Simulation summary

PBE0-D3(BJ)//ωB97X-D3(BJ) predicts that the gas-phase DI channel e⁻ + CrF₂ → 2e⁻ + CrF⁺ + F (remark: not checked against measurements) has a thermochemical threshold Eth(0 K) of 13.13 eV.